Simulation summary

1. BaNi2Ge2 (I4/mmm): PBEsol density 6.769 g/cm³, mean distance to the nearest neighbour 2.554 Å, lattice constant a 4.172 Å, lattice constant c 11.28 Å, mean distance from the Ba site to its 16 nearest neighbours 3.476 Å
2. BiAlO3 (R3m): PBE mean electron mass 0.32 m_e
3. Sb2Si3O9 (P6_3/m): HSE06@PBE computed smallest direct gap 5.664 eV
4. WSiC2 (P3m1): PBEsol volume 11.5 Å³/atom
5. Bi3Se4 (R-3m), +1.6% uniaxial deformation along [11-20]: revPBE+D3(BJ) computed band gap 0.00 eV
6. Fe6PtNi (P4/mmm), -1.5% uniaxial deformation along [100]: PBEsol lattice constant c 6.328 Å, density 10.38 g/cm³, mean distance to the nearest neighbour 2.465 Å, shortest distance from Pt to its first shell of neighbours 2.547 Å, longest distance from Pt to its first shell of neighbours 3.164 Å, mean transverse strain 0.652 %
7. SrLiSn (P6_3/mmc), +1.5% biaxial strain parallel to (0001), zero out-of-plane strain: PBEsol+SOC (remark: doubtful) density of states within about 0.4 eV of the Fermi level 0.222 states/eV per atom
8. Al3PAs2 (I-4m2), -0.75% uniaxial deformation along [100]: PBE energy relative to the unstrained cell 0.446 meV/atom, uniaxial stress, positive in tension -0.848 GPa
9. K4NiAu6Pb2 (R-3m): PBE lattice constant a 7.018 Å, lattice constant c 28.52 Å
10. Pd4C (Pm-3m): PET-OMat-S (machine-learned potential) (remark: without LO-TO splitting) top optical phonon 265 cm-1
11. ZrNbN2 (P-3m1): PET-MAD-S 1.6 (machine-learned potential) volume 11.5 Å³/atom
12. AlN, sheet: GLLB-SC hole mass (harmonic mean over directions) 2.046 m_e
13. Fe2PtNi5 (P4/mmm): LDA net moment 1.15 μB/atom
14. CdZn3S2Se2 (P3m1): PBE lowest optical phonon at the zone centre (negative if imaginary) 34.12 cm⁻¹
15. Pb4CrBi3O13 (R3m): PBE+U net moment 0.14 μB/atom
16. Ag3CuCo2Sn2 (P-4m2): LDA (remark: doubtful: it includes the strain energy of another functional's geometry) energy of formation 0.14 eV/atom